{"compound": "amorphous In-Ga-Zn oxide (In:Ga:Zn = 4:1:1)", "system": "O atom (bonded to 3 In and 1 Ga; 2.63 Å from the defect) at interstitial H (charge -1; as a hydroxyl; nearest metals Zn at 2.3 Å, In at 2.5 Å, In at 2.6 Å, In at 2.6 Å and In at 2.8 Å)", "method": "r2SCAN meta-GGA", "remark": "not checked against measurements; a learned potential made the glass; it may ionize in a larger cell; metals trap two of the electrons, and in HSE06 such forms are almost never as stable as charge +1; without the cell's charged background, about 0.2 eV higher per unit of positive charge; with the core hole its sign may differ", "initial-state O 1s binding energy relative to the average for oxygen in the defect-free film [eV]": -0.01, "initial-state O 1s core-level shift (CLS) from the same atom's binding energy in the pristine structure [eV]": -0.06}